## orthorhombic Co2Ta (Cmmm)
PET-OMat-S (machine-learned potential) results
lowest zone-centre optic mode frequency (negative when imaginary): 91.34 cm⁻¹

## tetragonal PdSi2YZn (I-4m2)
DFT (PBEsol) results
single-crystal elastic constant C33: 231.8 GPa
single-crystal elastic constant C44: 87.69 GPa
polarization-averaged intraband plasma energy: 4.360 eV
ħω_p,ab: 4.551 eV
intraband plasma energy for polarisation parallel to the c axis: 3.951 eV
direction-averaged ρλ: 20.54 10⁻¹⁶ Ω m²

## orthorhombic AsGa2O8Ta (Cmmm), -1.2% biaxial strain parallel to (010)
DFT (PBEsol) results
lowest zone-centre optic mode frequency (negative when imaginary): -87.28 cm⁻¹
⟨ε∞⟩: 4.974
direction-averaged n(0): 2.230

## B3 BeTe, +1.2% biaxial strain parallel to (110)
vdW-DF3-opt1 results
cell volume per atom: 23 Å³ per atom